With r²SCAN+rVV10, we obtain for the (100) facet of SrCo₂GeN [Cmcm] (3.9 Å film) a density of electronic states g(E) within roughly 0.2 eV on either side of the Fermi level of 0.776 states/eV per atom. With DFT (r2SCAN), we obtain for a neutral As-on-Sb antisite in InAl3As3Sb [R3m] (32-atom cell) a theoretical maximum gap around the Fermi energy of 0.966 eV and a theoretical highest occupied to lowest unoccupied eigenvalue gap of 0.966 eV. Calculations on a substitutional antimony impurity at the hafnium site in a sheet of HfTaS₂Se₂ (1 in 6) with hybrid DFT (HSE06) yield a theoretical maximum gap around the Fermi energy of 0.415 eV. With hybrid DFT (HSE06), we obtain for the (100) facet of VO₂ [I4/m] (15.0 Å film) (remark: doubtful: it includes the strain energy of another functional's geometry) a surface energy γ of 0.47 J/m2. With hybrid DFT (HSE06), we obtain for Te substituting for P (9-fold site) in MgCo6P4 [P-6m2] (1 in 12) (remark: doubtful: it includes the strain energy of another functional's geometry) a substitution energy E_sub of 3.60 eV. With rMS-RPBEl, we obtain for a substitutional chlorine impurity at the sulfur site (site 3 of 3) in Ba₆PtS₅ [C2/m] (1 in 15) a net spin magnetization integrated over the cell of 0.999 μ_B and a largest atomic spin magnetic moment of 0.010 μ_B. With DFT (PBEsol), we obtain for a (001)-cut slab of LaRuSn (about 10 Å thick (on the ordered crystal's own axes), with Y for the outermost La) a work function of 3.32 eV. With DFT (LDA), we obtain for a substitutional selenium impurity at the tellurium site in Sn₄Sb₃Te [Cmmm] (1 in 4) a density of electronic states g(E) within roughly 0.4 eV on either side of the Fermi level of 0.492 states/eV per atom.